Calculated properties

At the r2SCAN level, a Ga atom (with a share of the trapped electrons; neighbours O at 1.82, 1.94 and 2.02 Å; nearest metal Zn at 2.34 Å; 2.41 Å from the defect) at interstitial H (charge -1; as a hydroxyl; nearest metals Ga at 2.4 Å, In at 2.7 Å, In at 2.7 Å, In at 2.8 Å and In at 2.8 Å) in amorphous InGaZnO_x (In/Ga/Zn molar ratio 2/1/1) (remark: not checked against measurements; a learned potential made the glass; metals trap two of the electrons, and in HSE06 such forms are almost never as stable as charge +1; without the cell's charged background, about 0.2 eV higher per unit of positive charge; with the core hole its sign may differ) shows an initial-state gallium 1s core-electron binding energy minus its mean value in the film without defects of -0.17 eV and an initial-state ΔBE(Ga 1s) vs. the same atom without the defect of 0.05 eV.
According to rev-vdW-DF2//r2SCAN+rVV10, BCl3 adsorbed on amorphous SiO$_2$ with 4.1 OH/nm² (cell footprint 1.45 nm²) (remark: not checked against measurements; one patch of a glass that a learned potential made; the slab has a lower form) has a non-dissociative adsorption energy (negative if bound) of -0.71 eV.
At the HSE06 level, a complex of Si-site C and a H interstitial defect in zinc-blende SiGe (an ordered alloy, charge 0, spin 1/2, about C3v symmetry, nucleus: H with 1 C at 1.11 Å, part of the defect, 2.16 Å from the atom with the most spin) shows an isotropic hyperfine constant a of the ¹H nucleus of -23.3 MHz, a ¹H dipolar hyperfine coupling T (A∥ = a$_{iso}$ + 2T) of 17.3 MHz, a local spin population from Voronoi analysis of 0.132 electrons, a PAW-sphere s spin population of the atom of -0.005 electrons and a l = 1 component of the spin population in the atom's PAW sphere of 0.009 electrons.
According to optB88-vdW//r2SCAN+rVV10, an inhibitor layer of (dimethylamino)dimethyl(3,3,3-trifluoropropyl)silane (bound by SiMe2(C2H4CF3)(NMe2) + H* → SiC5H10F3* + C2H7N) on amorphous Al$_2$O$_3$ with 7.2 OH/nm² (cell footprint 1.11 nm²) (remark: r2SCAN+rVV10 missed its lab check on layers' densities and losses; one patch of a glass that a learned potential made; the slab has a lower form) has a mean reaction energy of the molecules added between 0 and 0.9 per nm² of -1.33 eV, a mean reaction energy of the molecules added between 0.9 and 1.8 per nm² of -1.52 eV and a mean reaction energy of the molecules added between 1.8 and 2.7 per nm² of -0.89 eV.
According to rev-vdW-DF2//r2SCAN+rVV10, the reaction HCl(g) → HCl(surface, split or whole) on hydroxylated anatase TiO2(001), with 4.7 terminal OH per nm², after adsorbing 4.7 HCl per nm² (1.28 nm² cell) (remark: not checked against measurements) has a coverage-averaged reaction energy, 0 → this coverage of -0.88 eV and a coverage-averaged reaction energy, 3.1 nm⁻² → this coverage of -0.78 eV.
According to LDA on r2SCAN+rVV10 geometries, an isolated slab with 5 metal-atom layers built from bulk P21/c ZrO$_2$ in the (111) orientation (bare surfaces) (remark: not checked against measurements) has a γ$_{surf}$ (mean of both faces) of 1.5 J/m², an energy measured from that of the bulk P21/c monoclinic structure of 468.5 meV per cation and a magnitude of the vacuum-level step across the film of 0.00 eV.
According to PBEsol ΔSCF on r2SCAN+rVV10 geometries, a surface O atom (bonded to H and In, and to Al of the adsorbate; 0.4 Å above the adsorbate-free surface's top heavy atom) beside the adsorbed product of the step O-AlMeCl* + H2O → O-AlCl(OH)* + CH4 (earlier: AlMe2Cl monomer binds at O-H and loses Me as CH4) on amorphous InGaZnO$_4$ with 6.9 OH groups/nm² (coverage = 0.86/nm2) (remark: its lab check passed, but had no case like this; one small patch, and a learned potential made the glass; the surface is metastable, as it has a lower form; the product may have lower forms) has an O 1s core-level binding energy (CLBE, from the surface's pre-adsorption vacuum level, aligned to one measured peak) of 537.71 eV and an O 1s binding energy shift relative to the substrate peak of 3.07 eV.
According to ωB97M-V//ωB97X-D3(BJ), the gas-phase dissociation TaF4(SMe)⁺ → TaF3(SMe)⁺ + F (remark: not checked against measurements) has a dissociation energy at 0 K of 3.64 eV.
According to PBEsol on rescaled r2SCAN geometries (VASP), arsenic on a phosphorus site at a coherent twin boundary (CTB) on (111) in GaP (gallium phosphide) (F$\bar{4}$3m, no. 216) (rotation twin, q = 0) (remark: not checked against measurements) has a ΔE$_{seg}$ (site adjacent to the fault plane, nearest position, negative = segregation favored) of -0.008 eV.
At the rev-vdW-DF2 level, CH$_3$C(CH$_2$)CH$_3$/Ru(0001) (remark: this method missed its lab check on binding energies) shows a free energy of adsorption with harmonic vibrational contributions at 200 °C and 10 Pa of -0.22 eV, a free energy of adsorption with harmonic vibrational contributions at 300 °C and 10 Pa of 0.05 eV and a free energy of adsorption with harmonic vibrational contributions at 400 °C and 10 Pa of 0.32 eV.
At the rev-vdW-DF2//r2SCAN+rVV10 level, the reaction Cl(g) → Cl(surface) on Cl adsorbed on clean Ir(111), coverage 11.8 nm⁻² (simulation cell with a 0.76 nm² cross-section parallel to the surface) (remark: r2SCAN+rVV10 missed its lab check; a rebuilt layer, which a real surface needn't reach) shows a coverage-averaged reaction energy, 0 → this coverage of -2.72 eV.
At the harmonic transition-state theory on r2SCAN+rVV10//rev-vdW-DF2 level, the elementary step C$_2$H$_4$* + * → CH$_2$CH* + H* on Mo(321) (remark: the same calculation in rev-vdW-DF2 missed its lab check on barriers) shows a log10 of the forward rate coefficient in s⁻¹ at 200 °C of 8.2, a log10 of the forward rate coefficient in s⁻¹ at 300 °C of 9.2, a log10 of the forward rate coefficient in s⁻¹ at 400 °C of 9.8, a log10 of the backward rate constant in site⁻¹ s⁻¹ at 300 °C and unit coverages of 3.2 and a reactive sticking coefficient at 300 °C (log10) of 0.0.
At the LAK ΔSCF on r2SCAN geometries level, an O atom (bonded to 2 Ti at 1.99 to 2.14 Å and 2 Zr at 2.17 to 2.23 Å; 1.8 Å into the monoclinic ZrO2(010) from the electrode's outer plane) in a stack of monoclinic ZrO2(010) between TiN(001) electrodes with 5.5 more O per nm² (remark: atoms' shifts narrowly missed their lab check; one small model of the interface; the shift's zero is unsure by a few tenths of an eV) shows an O 1s CLS vs. mean BE in m-ZrO$_2$(010) at 3–5.5 Å from the metal of -0.32 eV.
At the rev-vdW-DF2 level, MoS$_2$ (2H, freestanding monolayer, 4% biaxial tension) with N in place of one S atom shows a stable charge state at midgap Fermi level of 0.00 e.
According to HSE06, a C vacancy near the interface of SiO2 on 4H-SiC(11-20) (0.8 Å into the 4H-SiC from interface 2, at a site bonded to 1 O + 3 Si, Fermi level at the VBM of 4H-SiC, against graphite) (remark: one site in one model; the defect moves or rebonds away from this site; includes a wider rearrangement of the stack; not checked against measurements) has a formation energy of the defect with charge q = 0 of 0.02 eV.
According to HSE06 (partly with r2SCAN force constants) + T-matrix and Boltzmann transport, Ti on C's site in 3C-SiC (F-43m) (charge +2, Ti relaxed off the site, like an interstitial beside a vacancy, no free-carrier scattering) (remark: the same calculation in r2SCAN missed its lab check on dopants that give free carriers; the defect's scattering is probably a little low; may not be converged in the phonon mesh; rough, as it's largely extrapolated to long waves; from a small supercell, whose images affect the defect strongly) has a k$_L$ (300 K, defect conc. 1e21 cm⁻³) of 77.0 W/(m K).
At the TASK level, H_i near the a-HfO$_2$/a-In$_3$GaZn$_2$O$_8$ interface (on the a-In$_3$GaZn$_2$O$_8$ side, 7.0 Å from interface 2, bonds: 1 O at charge +1, 2 In at charge -1) (remark: one site in one model; one charge is only metastable; the glass itself may hold the carrier; its depth differs with its charge; the same calculation in HSE06 missed its lab check) shows a thermodynamic transition level ε(+1/-1) relative to the valence band maximum of amorphous In$_3$GaZn$_2$O$_8$ of 2.29 eV.
According to B3LYP-D4/C-PCM, the transition state in the aqueous cleavage of the Ge-H bond of GeH3-H by HF (3 further explicit waters, etchant at 1 mol/L, direct path with no adduct; at this point: Ge-F forms, Ge-H breaks and 4 H transfers) has an interatomic distance r(Ge-H) for the bond to the departing group of 1.794 Å, a magnitude of the imaginary vibrational frequency of 1112 cm^-1, a Ge-F distance (forming bond) of 2.028 Å and an angle between the forming bond and the leaving-group bond of 176 °.
At the PBE0-D3(BJ)//ωB97X-D3(BJ) level, the gas-phase dissociative electron attachment e⁻ + Mo(NtBu)2Br → Mo(NtBu)2 + Br⁻ (remark: not checked against measurements; a ground state's spin is unsure) shows an E$_{th}$ (thermochemical, 0 K) of 0.91 eV.
At the rev-vdW-DF2 level, the reaction CH3Cl* → CH3* + Cl* on Al/Ir-terminated IrAl(110) (remark: not checked against measurements) shows a ΔE$_{rxn}$ (species adsorbed separately) of -1.03 eV.
According to PBE0-D3(BJ)//ωB97X-D3(BJ), gaseous VMe3 (name: trimethylvanadium) (remark: the singlet is spin-contaminated, so the true gap is probably about twice this) has an E(singlet) − E(triplet) of 0.40 eV.
According to HSE06 + transition-state theory with r2SCAN prefactors, V_O defect in amorphous In-Ga-Zn oxide, In/Ga/Zn = 1/1/4 (S2 (156-atom structural model)) (remark: a learned potential made the glass; not checked against measurements; corrected for the glass's own relaxation) has an activation energy of the defect's diffusivity at charge +2, 100 to 400 °C of 1.51 eV and a log10 of the diffusion pre-exponential factor D$_0$ in cm²/s, charge state +2, 100 to 400 °C of 0.7.
According to ωB97X-D3(BJ), gaseous NiH(dmap)⁻ (doublet, anion of: (1-dimethylamino-2-propoxo)hydridonickel) has a central atom–ligand distance d(Ni–H) of 1.588 Å, a distance between the nickel and oxygen atoms of 1.963 Å, a distance between the nickel and nitrogen atoms of 2.184 Å, a H-Ni-N bond angle of 110 °, a H-Ni-O bond angle of 167 ° and a N-Ni-O bond angle of 84 °.
According to RPBE on r2SCAN geometries, Mn on C's site in TiC (Fm-3m) has a μ(Mn) of 1.66 Bohr magnetons.
At the r2SCAN+rVV10 level, Ca-doped monoclinic Hf$_{0.5}$Zr$_{0.5}$O$_2$ (P21/c) with Ca on 6.25% of cation sites and charge-compensating vacancies on 3.12% of O sites (film constrained in plane to the (111) net of the polar phase, biaxially strained by 0%, own lowest-energy orientation, alloy modeled by one Hf$_{15}$Zr$_{15}$Ca$_2$O$_{62}$ SQS) (remark: not checked against measurements; the monoclinic phase is strongly distorted) shows a pseudocubic lattice parameter, shortest axis of 5.095 Å, a middle pseudocubic lattice parameter of 5.176 Å and a max(a$_{pc}$, b$_{pc}$, c$_{pc}$) of 5.390 Å.
According to r2SCAN+rVV10, Zr substituting for Se in free-standing monolayer 1T-ZrSe$_2$ (remark: the carrier is lower when delocalised; such values missed their lab check) has a double acceptor level (−/2−) above E$_v$ of 1.26 eV, a double acceptor level (−/2−) below E$_c$ of -0.42 eV and a CTL (-1/-2) w.r.t. vacuum of -4.73 eV.
At the DD-PBE0 on HSE06 geometries level, Ga-site B in GaN (gallium nitride) (S = 1/2 center, net charge +1, symmetry ~C3v) shows a total spin population on the B atoms of 0.00 electrons, a total spin population on the Ga atoms of -0.01 electrons and a total spin population on the N atoms of 1.01 electrons.
At the HSE06+D3(BJ) level, a dangling bond on oxygen bridging two hafnium atoms, with hydrogen introduced, near the interface of an amorphous HfO$_2$ film on a single layer of WSe$_2$ (1.2 angstroms inside the HfO$_2$ (amorphous) from interface 2) (remark: one site in one model; shallow levels aren't counted; a lower structure may be missing) shows an energetically favored charge state across the whole bandgap of monolayer (ML) WSe$_2$ of 0.00 e.
At the HSE06 level, H interstitial in 3:2:1 (In:Ga:Zn) amorphous In-Ga-Zn oxide (174-atom model no. 5, E$_F$ = E$_{CBM}$, chemical potential from ½H$_2$) (remark: a learned potential made the glass; not checked against measurements) shows a defect formation energy at the lowest-energy site, q = +1 of -0.88 eV and a formation energy of the charge -1 defect at its most stable site, with only hydrides counted in the -1 state of 1.02 eV.
According to optB88-vdW//r2SCAN+rVV10, the reaction Ru(EtCp)2 → C14H17Ru* + H* (by C-H scission; Ru(EtCp)2 = bis(ethylcyclopentadienyl)ruthenium) at a full inhibitor layer of acetylacetone (enol) (bound by Hacac → C5H7O2* + ½ H2; 2.7 per nm²), less one molecule per cell, on bare Cu(111) slab (cell footprint 1.48 nm²) (remark: not checked against measurements; the inhibitors move aside, over an unknown barrier) has an E$_{TS}$ − E(separated reactants) of 0.93 eV, an activation energy E$_a$ referenced to the adsorbed state of 2.05 eV, an increase in TS energy caused by the inhibitor, relative to the uninhibited surface, each at its best site of 0.76 eV and an E(adsorbed products) − E(separated reactants) of 0.41 eV.
At the ωB97M-V//ωB97X-D3(BJ) level, the gas-phase dissociative ionization e⁻ + MgMeCl → MgMe + Cl⁺ + 2 e⁻ (remark: not checked against measurements) shows an E$_{th}$ (thermochemical, 0 K) of 17.95 eV.
At the LDA level, polar orthorhombic (Pca21) HfO2 with Sr on 6.25% of the cation sites and compensating vacancies on 3.12% of the O sites, with the dopants filling adjacent cation planes in turn, normal to the polar phase's c axis (stress-free, Hf30Sr2O62 cell, single domain, axis 1 the long one and 3 along the polarization as counted from fluorite) (remark: not checked against measurements) shows a d$_{33}$ of -2.8 pm/V, a d$_{31}$ of 1.3 pm/V, a d$_{32}$ of -6.9 pm/V, a d$_{15}$ of 0.3 pm/V, a d$_{24}$ of 7.2 pm/V and a d$_{33,f}$ with in-plane substrate clamping, along c of -4.35 pm/V.